Simulation summary

[LAK on r²SCAN geometries] InSb (space group F-43m) doped with 2.3×10²⁰ cm⁻³ S occupying 1.56% of the Sb sublattice, periodic impurity array (q = 0), undoped r2SCAN+rVV10 latt. params., w/o SOC (remark: the same calculation in HSE06 missed its lab check): calculated electron-induced band gap change in the pristine host (jellium model, equal carrier density) = -0.003 eV
[TASK on r²SCAN geometries] SiGe (space group F-43m) doped with 7.3×10²⁰ cm⁻³ Be occupying 3.12% of the Si sublattice, ordered alloy, periodic dopants in charge state q = 0, undoped lattice parameters from r2SCAN, w/o SOC (remark: the same calculation in HSE06 missed its lab check): calculated change in E_g on adding as many holes to the undoped host in jellium = 0.035 eV, optical effective mass for the same hole doping modelled by a uniform neutralising background instead of dopants = 0.323 m_0, unscreened plasmon energy of the undoped host at matched hole density in a homogeneous neutralizing background = 2.50 eV
[LAK on r²SCAN geometries] ZnTe (space group F-43m) doped with 5.6×10²⁰ cm⁻³ Al occupying 3.12% of the Zn sublattice, periodic impurity array (q = 0), undoped r2SCAN+rVV10 latt. params., w/o SOC (remark: the same calculation in HSE06 missed its lab check): calculated electron-induced band gap change in the pristine host (jellium model, equal carrier density) = -0.006 eV
[LAK on r²SCAN geometries] ZnO:Sc (P6₃mc) with [Sc] = 5.9×10²⁰ cm⁻³ (1.39% of Zn sites), regularly spaced neutral dopants, constrained to the pristine r2SCAN cell, no SO coupling (remark: the same calculation in HSE06 missed its lab check): calculated electron-induced band gap change in the pristine host (jellium model, equal carrier density) = -0.004 eV, blue shift of the absorption edge of the undoped host at the same electron concentration in jellium = 0.920 eV, optical mass of the pristine host at the same free-electron density with compensating jellium = 0.398 m_0, unscreened plasma energy E_p of the undoped host with an equal conduction-electron density on a uniform positive background = 1.43 eV
[r²SCAN] In-doped wurtzite CdS (P6₃mc) with 6.25% of the Cd sites replaced by In (1.2×10²¹ cm⁻³), periodic impurity array (q = 0), undoped r2SCAN+rVV10 latt. params., w/o SOC (remark: the same calculation in HSE06 missed its lab check): calculated electron-induced band gap change in the pristine host (jellium model, equal carrier density) = -0.037 eV, blue shift of the absorption edge of the undoped host at the same electron concentration in jellium = 1.548 eV, optical mass of the pristine host at the same free-electron density with compensating jellium = 0.507 m_0, unscreened plasma energy E_p of the undoped host with an equal conduction-electron density on a uniform positive background = 1.84 eV
[TASK on r²SCAN geometries] AlAs (space group F-43m) doped with 6.8×10²⁰ cm⁻³ C occupying 3.12% of the As sublattice, regularly spaced neutral dopants, constrained to the pristine r2SCAN cell, no SO coupling (remark: the same calculation in HSE06 missed its lab check): calculated change in E_g on adding as many holes to the undoped host in jellium = 0.028 eV, optical effective mass for the same hole doping modelled by a uniform neutralising background instead of dopants = 0.557 m_0, unscreened plasmon energy of the undoped host at matched hole density in a homogeneous neutralizing background = 1.30 eV
[r²SCAN] GaP (F-43m) with C on 3.12% of the P sites (7.7×10²⁰ cm⁻³), periodic array of neutral dopants, at the undoped r2SCAN lattice, no spin-orbit coupling (remark: the same calculation in HSE06 missed its lab check): calculated change in E_g on adding as many holes to the undoped host in jellium = 0.024 eV, optical effective mass for the same hole doping modelled by a uniform neutralising background instead of dopants = 0.458 m_0, unscreened plasmon energy of the undoped host at matched hole density in a homogeneous neutralizing background = 1.52 eV
[TASK on r²SCAN geometries] MgZnO2 (Pmc21) with Cl on 3.12% of the O sites (1.3×10²¹ cm⁻³), ordered alloy, periodic array of neutral dopants, site beside 2 Mg and 2 Zn, at the undoped r2SCAN lattice, site symmetry m, no spin-orbit coupling (remark: the same calculation in HSE06 missed its lab check; another form is close in energy, and other methods may prefer it): calculated electron-induced band gap change in the pristine host (jellium model, equal carrier density) = -0.095 eV, blue shift of the absorption edge of the undoped host at the same electron concentration in jellium = 0.948 eV, optical mass of the pristine host at the same free-electron density with compensating jellium = 0.512 m_0, unscreened plasma energy E_p of the undoped host with an equal conduction-electron density on a uniform positive background = 1.89 eV
[HSE06 on r²SCAN geometries] F-43m AlAs with [Te_As] = 1.4×10²¹ cm⁻³ (6.25% of As sites), regularly spaced neutral dopants, constrained to the pristine r2SCAN cell, no SO coupling (remark: this method missed its lab check): calculated electron-induced band gap change in the pristine host (jellium model, equal carrier density) = -0.069 eV, optical mass of the pristine host at the same free-electron density with compensating jellium = 0.417 m_0, unscreened plasma energy E_p of the undoped host with an equal conduction-electron density on a uniform positive background = 2.13 eV
[LAK on r²SCAN geometries] InGaZnO4 (R3m) with Re on 11.1% of the In sites (1.4×10²¹ cm⁻³), crystal with Ga and Zn in separate layers, periodic array of neutral dopants, at the undoped r2SCAN lattice, no spin-orbit coupling (remark: the same calculation in HSE06 missed its lab check): calculated electron-induced band gap change in the pristine host (jellium model, equal carrier density) = 0.017 eV, blue shift of the absorption edge of the undoped host at the same electron concentration in jellium = 1.343 eV, optical mass of the pristine host at the same free-electron density with compensating jellium = 0.465 m_0, unscreened plasma energy E_p of the undoped host with an equal conduction-electron density on a uniform positive background = 2.01 eV
[TASK on r²SCAN geometries] InN:S (P6₃mc) with [S] = 8.9×10²⁰ cm⁻³ (2.78% of N sites), regularly spaced neutral dopants, constrained to the pristine r2SCAN cell, no SO coupling (remark: the same calculation in HSE06 missed its lab check): calculated electron-induced band gap change in the pristine host (jellium model, equal carrier density) = -0.047 eV, blue shift of the absorption edge of the undoped host at the same electron concentration in jellium = 1.662 eV, optical mass of the pristine host at the same free-electron density with compensating jellium = 0.391 m_0, unscreened plasma energy E_p of the undoped host with an equal conduction-electron density on a uniform positive background = 1.77 eV